Within MACE-MPA-0 (machine-learned potential), HfSn2 (Cmcm) (-0.75% (001) biaxial strain) is found to have a volume of 22.4 Å³/atom.

Within HSE06, Nb2MoW (Imm2) is found to have a volume of 16.5 Å³/atom.